r2SCAN run on Y2BiO2 [I4/mmm], Cd substituting for Y, 10% Cd finished: lattice constant a = 3.858 Å, lattice constant c = 13.76 Å, mean distance from the doped site to its 4 nearest neighbours = 2.361 Å, change in volume per atom = 1.431 %
r2SCAN run on (100)-oriented monoclinic NbW2Mo8 surface [#12], 5.6 Å film finished: work function = 3.8 eV
PBEsol run on hexagonal V2CS [#194], Zr_{V} defect, 1 in 16 finished: substitution energy = -0.5 eV
PBEsol run on rhombohedral ordered Mg0.4Cd0.6S [#160], v_{Mg}⁰ defect (site 1 of 2), 30-atom cell, from the pure elements finished: formation energy = 6.0 eV